| Compound | Symmetry | System | Theory | Lowest optical phonon frequency at Γ (imaginary shown as negative) [1/cm] |
|---|---|---|---|---|
| HgZnSTe | Pmm2 | +0.8% biaxial strain in the (001) plane | Stillinger-Weber (force field) | 83.85 |
| TaP | No. 109 | +3.38% shear strain between [100] and [001] | GGA-PBE | 138.4 |
| SrP2 | No. 139 | - | PET-OMAD-S (machine-learned potential) | 175.3 |
| In2Ga2AlP5 | No. 160 | - | PET-OMat-S (machine-learned potential) | 41.52 |
| BaSrZr2O6 | No. 38 | - | SevenNet-l3i5 (machine-learned potential) | -35.73 |
| Mg2CdCaO4 | No. 8 | - | GGA-PBEsol | 90.45 |
| HfSeS | No. 164 | -1.5% biaxial strain in the (0001) plane | r²SCAN+rVV10 | 15.76 |
| HfS2 | - | 2D sheet, +2.25% biaxial strain in its plane | SevenNet-0 (machine-learned potential) | 135.1 |